Calculated properties

The (100) surface plane of Pt2Pd2Ni5 in #12 (5.2 Å slab) was studied in N12 (remark: doubtful: it includes the strain energy of another functional's geometry), where its surface energy σ equals 2.12 J/m2.
Hg2Zn3Se3Te2 in #160 was studied in MACE-MPA-0 (machine-learned potential), where its formation enthalpy equals -0.41 eV/atom.